First-principles data

A slab model of the (101) surface of NiCuIn4 (≈7-Å-thick layer, film plane {111} in the underlying cubic frame, outermost In exchanged for Sn) was studied in optPBE-vdW, where its electronic DOS in a window of about ±0.2 eV centered on the Fermi energy equals 0.496 states/eV per atom. The (101) surface of Nb5W4Al in P4/mmm (12.7 Å film) was studied in HSE06 hybrid DFT, where its electronic DOS in a window of about ±0.2 eV centered on the Fermi energy equals 0.672 states/eV per atom. Within WC, a slab model of the (110) surface of CaLaS2 (≈12-Å-thick layer, film plane {100} in the underlying cubic frame, outermost Ca exchanged for Pb) is found to have an electronic DOS in a window of about ±0.2 eV centered on the Fermi energy of 0.441 states/eV per atom. The (110) surface of ScAuAg in P4/mmm (5.0 Å film) was studied in HSE12s, where its electronic DOS in a window of about ±0.2 eV centered on the Fermi energy equals 0.662 states/eV per atom. Within r2SCAN meta-GGA, a (110)-oriented La8AgCu2 surface in C2/m (9.9 Å slab) is found to have an electronic DOS in a window of about ±0.2 eV centered on the Fermi energy of 1.158 states/eV per atom. a (11-20)-oriented ordered ScTe0.5Se0.5 surface in P-6m2 (7.7 Å slab) was studied in r2SCAN meta-GGA, where its electronic DOS in a window of about ±0.2 eV centered on the Fermi energy equals 0.756 states/eV per atom. A slab model of the (100) surface of Ta4W (~7 Å thick ({210} of the parent cubic lattice)) was studied in HISS, where its electronic DOS in a window of about ±0.2 eV centered on the Fermi energy equals 0.664 states/eV per atom. a (10-11)-oriented Mo6Cr7 surface in R-3m (8.2 Å slab) was studied in HISS, where its electronic DOS in a window of about ±0.2 eV centered on the Fermi energy equals 0.553 states/eV per atom. Within HISS, V5Cr4Zn in P4/mmm is found to have an electronic DOS in a window of about ±0.2 eV centered on the Fermi energy of 0.546 states/eV per atom. Within SOGGA, a nanosheet of VNi2Te3 in P21/m (2-layer-thick film) is found to have an electronic DOS in a window of about ±0.2 eV centered on the Fermi energy of 0.652 states/eV per atom. A nanosheet of ordered Hf0.25Zr0.25Ti0.5Se2 in C2/m (2-layer-thick film) was studied in rev-vdW-DF2, where its electronic DOS in a window of about ±0.2 eV centered on the Fermi energy equals 0.144 states/eV per atom. Within rev-vdW-DF2, a (100)-oriented PtPb2 surface in I4/mcm (10.5 Å slab) is found to have an electronic DOS in a window of about ±0.2 eV centered on the Fermi energy of 0.643 states/eV per atom. A slab model of the (100) surface of SrMgPd (roughly 8 Å in thickness, outermost Pd sites occupied by Au) was studied in HISS (remark: doubtful), where its electronic DOS in a window of about ±0.2 eV centered on the Fermi energy equals 0.426 states/eV per atom. Within HISS, a (100)-oriented LaTi2Ga4 surface in I4/mmm (6.8 Å slab) is found to have an electronic DOS in a window of about ±0.2 eV centered on the Fermi energy of 0.767 states/eV per atom. Within BEEF-vdW, the (100) surface of La3Ni2Ge2 in Immm (10.6 Å film) is found to have an electronic DOS in a window of about ±0.2 eV centered on the Fermi energy of 0.807 states/eV per atom. Within BLYP, a (100)-oriented Mg3Rh2Zn4 surface in C2/m (4.2 Å slab) is found to have an electronic DOS in a window of about ±0.2 eV centered on the Fermi energy of 0.492 states/eV per atom. Within GGA-PBEsol, a (11-20)-oriented Co4NiCu2 surface in R3m (4.9 Å slab) is found to have an electronic DOS in a window of about ±0.2 eV centered on the Fermi energy of 1.069 states/eV per atom and a maximum atom-resolved spin moment of 1.884 μB. The (001) face of ferberite (FeWO4) in P2/c (4.9 Å slab) was studied in GGA-PBEsol, where its electronic DOS in a window of about ±0.2 eV centered on the Fermi energy equals 0.502 states/eV per atom, its spin polarization near the Fermi level equals -100 % and its maximum atom-resolved spin moment equals 3.245 μB. Within GGA-PBEsol, a slab model of the (110) surface of Ti5Ru3 (film thickness ~9 Å) is found to have an electronic DOS in a window of about ±0.2 eV centered on the Fermi energy of 0.740 states/eV per atom. Within GGA-PBEsol, a (100)-oriented LaIrSbO surface in P4/nmm (12.6 Å slab) is found to have an electronic DOS in a window of about ±0.2 eV centered on the Fermi energy of 0.298 states/eV per atom. Within r2SCAN meta-GGA, a slab model of the (001) surface of ScGaAl (roughly 8 angstroms thick, using the ordered phase's crystallographic axes, outermost gallium atoms replaced by indium) is found to have an electronic DOS in a window of about ±0.2 eV centered on the Fermi energy of 0.544 states/eV per atom. Within HSEsol, the (001) surface of Zr4CuSe4S4 in F-43m (15.6 Å film) is found to have an electronic DOS in a window of about ±0.2 eV centered on the Fermi energy of 0.204 states/eV per atom. a (110)-oriented Rh8Cu surface in I4/mmm (22.6 Å slab) was studied in GGA-PBEsol, where its electronic DOS in a window of about ±0.2 eV centered on the Fermi energy equals 1.698 states/eV per atom. FeSi-type PdGa was studied in HSE06 hybrid DFT, where its electronic DOS in a window of about ±0.2 eV centered on the Fermi energy equals 0.226 states/eV per atom.